At the vdW-DF3-opt1 level, hexagonal MoCoGaC [P6_3mc] (remark: doubtful: it includes the strain energy of another functional's geometry) shows a relative energy vs. the P-3m1 polymorph of -12.70 meV atom⁻¹.

According to HISS, cubic NiO2 [Fm-3m] (remark: doubtful: it includes the strain energy of another functional's geometry) has a relative energy vs. the P-3m1 polymorph of 1203 meV atom⁻¹.

At the LDA level, rhombohedral Nb2CSe2 [R-3m] (input structure in space group R-3m) (remark: doubtful: it includes the strain energy of another functional's geometry) shows a relative energy vs. the P-3m1 polymorph of 4.42 meV atom⁻¹.

At the MS-B86bl level, wurtzite MgTe [P63mc] (remark: doubtful: it includes the strain energy of another functional's geometry) shows a relative energy vs. the P-3m1 polymorph of -62.01 meV atom⁻¹.